Computed values

[HISS] an N vacancy near the interface of Si3N4 on the polar faces of GaN, 3.9 Å into the GaN from interface 1, the Ga face, (0001), of GaN against Si3N4, total charge +2, reaction: H in the N vacancy → the vacancy + H on a nearby anion (remark: one path at one site in one model; the products have a lower arrangement; not checked against measurements): ΔE = E_final − E_initial = 1.30 eV